Simulation summary

crystal  symmetry  system  functional  total hydrogen spin population [electrons]  total hafnium spin population [electrons]  total oxygen spin population [electrons]  total yttrium spin population [electrons]  total zirconium spin population [electrons]
HZO  Pc  yttrium replacing hafnium next to an interstitial hydrogen atom, polar orthorhombic phase, alternating Hf/Zr (001) layers, charge state +1, S = 1/2, approximately C1 symmetry  HSE06  0.00  -0.01  1.04  0.00  -0.03